Simulation summary

[BEEF-vdW] hexagonal Sc₃Pd₂Zn₃ (P-62m), neutral interstitial Zn, pure-element reservoirs, 24-atom supercell (remark: doubtful: it includes the strain energy of another functional's geometry): E_f = -0.24 eV
[GGA-PBEsol] Sr3SbBr3 (Pm-3m), neutral Sb vacancy, 28-atom cell, from the pure elements: E_f = 3.70 eV
[DFT-LDA] monoclinic Sn₂Ge₇C₃ (Cm), neutral missing Ge atom (site 1 of 7), pure-element reservoirs, 48-atom supercell (remark: doubtful: it includes the strain energy of another functional's geometry): E_f = 2.33 eV
[DFT-LDA] monoclinic Pb₆SnSe₄Te₃ (Cm), neutral missing Te atom (site 3 of 3), pure-element reservoirs, 42-atom supercell (remark: doubtful: it includes the strain energy of another functional's geometry): E_f = 2.26 eV
[PET-OMat-S (machine-learned potential)] Sr2CuSi (R3m), neutral Si vacancy, 28-atom cell, from the pure elements: E_f = 1.61 eV
[TM] tetragonal La₁₀Sn₄O₃ (I4/mmm), neutral interstitial La, pure-element reservoirs, 34-atom supercell (remark: doubtful: it includes the strain energy of another functional's geometry): E_f = 0.17 eV
[PBEsol+D3(BJ)] tetragonal ordered In₀.₅Ga₀.₂₅Al₀.₂₅As (I-42m), neutral interstitial In, pure-element reservoirs, 40-atom supercell (remark: doubtful: it includes the strain energy of another functional's geometry): E_f = 1.73 eV
[rVV10] orthorhombic W₂TiMoSe₈ (Pmm2), neutral interstitial W, pure-element reservoirs, 24-atom supercell (remark: doubtful: the cells may differ in a second way, such as a distortion that only some of them made, so their differences needn't come from the stated change): E_f = 2.73 eV
[r2SCAN+D3(BJ)] monoclinic Sr₃Ag₂In₉ (C2/m), neutral In on the Sr site (17-fold site), pure-element reservoirs, 28-atom supercell: E_f = 2.43 eV
[MACE-MPA-0 (machine-learned potential)] tetragonal MgSc₄Ag₅ (P4/mmm), neutral missing Ag atom (site 2 of 3), pure-element reservoirs, 40-atom supercell: E_f = 1.20 eV
[r2SCAN+rVV10] rhombohedral PbGe₂Br₆ (R-3m), neutral Li in an interstitial position, pure-element reservoirs, 36-atom supercell (remark: doubtful: the cells may differ in a second way, such as a distortion that only some of them made, so their differences needn't come from the stated change): E_f = -0.63 eV
[r²SCAN] Zr2Co3Si5 (C2/c), neutral Si-on-Co antisite (5-fold site), 40-atom cell, from the pure elements: E_f = 2.98 eV
[r²SCAN] cubic LuFe₄Cu₃O₁₂ (Im-3), neutral missing Fe atom, pure-element reservoirs, 40-atom supercell (remark: doubtful): E_f = 4.68 eV
[MACE-MPA-0 (machine-learned potential)] orthorhombic Ti₄N (Cmmm), neutral missing Ti atom (14-fold site), 30-atom host supercell, Ti-rich regime: E_f = 2.78 eV
[GGA-PBEsol] monoclinic K₂Te₅ (C2/m), neutral missing Te atom (4-fold site), 28-atom host supercell, K-rich regime (remark: doubtful): E_f = 0.22 eV
[r²SCAN] rhombohedral In₇P₃As₄ (R3m), neutral missing In atom (site 4 of 7), pure-element reservoirs, 42-atom supercell: E_f = 4.01 eV
[HSE] hexagonal Zr₅RuSb₃ (P6₃/mcm), neutral missing Ru atom, pure-element reservoirs, 36-atom supercell (remark: doubtful: it includes the strain energy of another functional's geometry): E_f = 0.60 eV
[PET-OMAD-S (machine-learned potential)] monoclinic Pt₃In (C2/m), neutral H in an interstitial position, 32-atom host supercell, In-rich regime: E_f = 0.02 eV
[SCAN+rVV10] tetragonal TaVMn₂Ir₂Al₂ (P-4m2), neutral vanadium on the Mn site, pure-element reservoirs, 32-atom supercell (remark: doubtful: it includes the strain energy of another functional's geometry): E_f = 0.25 eV
[N12] GeSiCSn (I212121), neutral Si-on-C antisite, 32-atom cell, from the pure elements: E_f = -0.13 eV
[vdW-DF2] tetragonal Mg₂NbIn (P4/mmm), neutral Mg on the In site, pure-element reservoirs, 32-atom supercell: E_f = 0.16 eV
[PET-OMat-S (machine-learned potential)] orthorhombic ScZnIn₂ (Cmcm), neutral missing In atom, pure-element reservoirs, 32-atom supercell: E_f = 0.88 eV
[GGA-PBEsol] monoclinic ordered InP₀.₅As₀.₅ (Cc), neutral missing P atom (site 2 of 2), pure-element reservoirs, 32-atom supercell: E_f = 2.39 eV
[DFT-LDA] rhombohedral ordered In₀.₅Ga₀.₅S₀.₇₅Se₀.₂₅ (R3m), neutral O in an interstitial position, pure-element reservoirs, 32-atom supercell (remark: doubtful: it includes the strain energy of another functional's geometry): E_f = -0.41 eV
[r²SCAN] tetragonal Ta₂VPd₉ (P4/mmm), neutral Pd on the Ta site, pure-element reservoirs, 24-atom supercell (remark: not the ground state; doubtful: it includes the strain energy of another functional's geometry): E_f = 0.15 eV
[GGA-PBEsol] tetragonal SrAgCuGe₂ (I-4m2), neutral interstitial Ag, pure-element reservoirs, 25-atom supercell: E_f = 1.74 eV
[GGA-PBEsol] ScNiAlO4 (Imma), neutral Sc-on-Ni antisite, 28-atom cell, from the pure elements (remark: not the ground state): E_f = -5.75 eV
[r²SCAN] tetragonal Y₈InSn₅ (I-4), neutral Y on the Sn site (site 2 of 2), pure-element reservoirs, 28-atom supercell: E_f = 3.66 eV
[HSE] Na2UF6 (P321), neutral U-on-Na antisite, 27-atom cell, from the pure elements (remark: doubtful: it includes the strain energy of another functional's geometry): E_f = -0.68 eV
[PET-OMAD-S (machine-learned potential)] Ge3Si2 (I41/amd), neutral Ge vacancy (next to 4 Ge), 30-atom cell, Si-rich: E_f = 2.50 eV
[vdW-DF2] monoclinic PbCdBr₂I₂ (C2/m), neutral missing Pb atom, pure-element reservoirs, 36-atom supercell (remark: doubtful: it includes the strain energy of another functional's geometry): E_f = 3.86 eV
[HSE] tetragonal Y₂TaPd₉ (P4/mmm), neutral B in an interstitial position, pure-element reservoirs, 24-atom supercell (remark: doubtful: it includes the strain energy of another functional's geometry): E_f = 0.54 eV